Simulation summary

1. antipolar orthorhombic (Pbca) Hf0.5Zr0.5O2 with Sc on 6.25% of the cation sites and compensating vacancies on 1.56% of the O sites, stress-free, one quasi-random Hf15Zr15Sc2O63 cell: r2SCAN+rVV10 (remark: not checked against measurements) minimum pseudocubic lattice parameter 5.013 Å, intermediate axis length of the pseudocubic unit cell 5.077 Å, max(apc, bpc, cpc) 5.232 Å